First-principles data

| Compound | Symmetry | System | Functional | Work function Φ [eV] |
|---|---|---|---|---|
| MgScAu2 | - | (110) film, about 9 Å thick, with Ag for the outermost Au | DFT (LDA) | 4.0 |
| BaSr | Fd-3m | (111) surface, 11.0 Å film | r²SCAN+SOC | 2.5 |
| HfPt2 | I4/mmm | (110) surface, 12.1 Å film | DFT-PBEsol | 4.5 |
| FeLaP₂Ru (100) | I-4m2, No. 119 | 9.8-Å-thick slab | DFT-HSE06 | 4.3 |
| AlMn₂Si (110) | P4/mmm, No. 123 | 6.1-Å-thick slab | r²SCAN+rVV10 | 4.6 |
| Pt₅Rh | - | (100) thin film, ≈10 Å thick, Pt → Ir substitution at the outermost Pt sites | optB88-vdW | 5.6 |
| ScZrIn | P63/mmc | (10-10) surface, 13.0 Å film | HSEsol+SOC | 3.6 |
| Ba₃Ge₂In₂ (100) | Immm, No. 71 | 11.2-Å-thick slab | DFT-r2SCAN | 3.2 |